First-principles data

When Cu7Zn [Fm-3m, no. 225] is calculated with r2SCAN, the elastic constant (C11) is 187 GPa, the elastic constant (C12) is 140 GPa and the elastic constant (C44) is 86.4 GPa. When MgCdGa4S8 [P-4, no. 81] is calculated with r2SCAN, the distance to the next valence band is 0.00 eV. We ran r2SCAN+rVV10 on HgV4Te8 [F-43m, no. 216] and found that its sizes of spin moments (with spin-orbit coupling, V) is 1.81 μB, its sizes of spin moments (with spin-orbit coupling, Te) is 0.15 μB and its net spin moment (with spin-orbit coupling) is 6.36 μB per formula unit. We ran HSE06 on MgFeTiO4 [P41] and found that its calculated band gap is 2.64 eV. We ran r2SCAN on Y2BiF11 [Ibam, no. 72] and found that its mean Bader basin volume (Y) is 12.4 Å³, its mean Bader basin volume (Bi) is 10.8 Å³ and its mean Bader basin volume (F) is 14.9 Å³. We ran r2SCAN on Cs2HgPb [Cmcm, no. 63] and found that its calculated least direct gap with spin-orbit coupling is 0.66 eV. When MoPd2Au [R-3m, no. 166] is calculated with r2SCAN, the states at Fermi level with spin-orbit coupling is 0.99 per eV per atom. When BaCuBr3 [P21/c, no. 14] is calculated with r2SCAN+rVV10, the volume is 29.5 Å³ per atom.